First-principles data

Calculations on Pd8SnAs2 (P-1) with r2SCAN yield a formation energy of -0.43 eV/atom.

Calculations on Pt5S3Se5Te2 (P3m1) with r2SCAN+rVV10 (remark: doubtful: it includes the strain energy of another functional's geometry) yield a formation energy of -0.42 eV/atom.

Calculations on Al4Sb3P (Imma) with PBEsol yield a formation energy of -0.12 eV/atom.

Calculations on Ni2AuAgSn4 (C2/m) with PBEsol yield a formation energy of -0.22 eV/atom.

Calculations on Sc3Rh2Pt (P4/mmm) with AM05 (remark: doubtful: it includes the strain energy of another functional's geometry) yield a formation energy of -1.05 eV/atom.

Calculations on Ta4Os3Ru (C2) with rMS-RPBEl (remark: doubtful: it includes the strain energy of another functional's geometry) yield a formation energy of -0.17 eV/atom.

With PET-MAD-S 1.6+D3(BJ) (machine-learned potential), we obtain for AgAlTe2 (I-42d) a formation energy of -0.41 eV/atom.

Calculations on Ba3W2O9 (R-3c) with LDA (remark: doubtful: it includes the strain energy of another functional's geometry) yield a formation energy of -3.04 eV/atom.

Calculations on Cu4In4TeSe3S4 (P1) with r2SCAN yield a formation energy of -0.53 eV/atom.

Calculations on Mn2FeGa (Fm-3m) with SOGGA (remark: doubtful: it includes the strain energy of another functional's geometry) yield a formation energy of -0.04 eV/atom.

Calculations on Hf2Ti3CN4 (I4mm) with PBEsol yield a formation energy of -1.75 eV/atom.

Calculations on Hg3SSe2 (Cmc21) with HSE06 yield a formation energy of -0.27 eV/atom.

With HSE06, we obtain for NbRh (Pmma) (remark: doubtful: it includes the strain energy of another functional's geometry) a formation energy of -0.55 eV/atom.

With mBEEF, we obtain for Ni3RhAl8 (Pm-3m) a formation energy of -0.57 eV/atom.

Calculations on TaNi2Al3 (P4/mmm) with HSE06 (remark: doubtful: it includes the strain energy of another functional's geometry) yield a formation energy of -0.60 eV/atom.

With PET-MAD-S 1.6 (machine-learned potential), we obtain for Y6Ga6Se2S (C2/m) a formation energy of -1.36 eV/atom.

Calculations on MnFeCoPd (P4mm) with PBEsol yield a formation energy of 0.10 eV/atom.

Calculations on ZrSSe (Pnma) with PBEsol yield a formation energy of -1.44 eV/atom.

With MS1, we obtain for Ta3TiV4Si4 (I4mm) (remark: doubtful: it includes the strain energy of another functional's geometry) a formation energy of -0.56 eV/atom.

With r2SCAN, we obtain for Bi6Se4S2Te3 (P-1) (remark: doubtful: it includes the strain energy of another functional's geometry) a formation energy of -0.33 eV/atom.

With r2SCAN, we obtain for GaB5P6 (P3m1) a formation energy of -0.33 eV/atom.

Calculations on RbK2Bi (P-6m2) with GAM (remark: doubtful: it includes the strain energy of another functional's geometry) yield a formation energy of -0.18 eV/atom.

With PET-OMAD-S (machine-learned potential), we obtain for CaLaAuZn (F-43m) a formation energy of -0.57 eV/atom.

Calculations on VIrCuGa (F-43m) with HSE06 (remark: doubtful: it includes the strain energy of another functional's geometry) yield a formation energy of -0.42 eV/atom.

With mBEEF, we obtain for ZrPdAg (I4mm) (remark: doubtful: it includes the strain energy of another functional's geometry) a formation energy of -0.55 eV/atom.

Calculations on Ca6Ir6Al2Ga (Immm) with r2SCAN yield a formation energy of -0.68 eV/atom.

Calculations on Ag8Cu (C2/m) with vdW-DF3-opt2 (remark: doubtful: it includes the strain energy of another functional's geometry) yield a formation energy of 0.03 eV/atom.

Calculations on Sc3PdPt2Sn3 (P-62m) with PET-OMAD-S (machine-learned potential) yield a formation energy of -1.01 eV/atom.

Calculations on a free-standing 2D crystal of SnPt2S2Se4 (C2/m) (1-layer slab) with r2SCAN+D3(BJ) yield a formation energy of -0.42 eV/atom.

Calculations on Au4Cu4Ge (I4/mmm) with HSE06 (remark: doubtful: it includes the strain energy of another functional's geometry) yield a formation energy of 0.01 eV/atom.

Calculations on BaCa2ZnSe4 (Cmcm) with PBEsol yield a formation energy of -1.68 eV/atom.

Calculations on Cr23C6 (Fm-3m) with MS0 (remark: doubtful: it includes the strain energy of another functional's geometry) yield a formation energy of 0.21 eV/atom. Experiment gives it a formation enthalpy of -87.2 kcal/mol (298 K).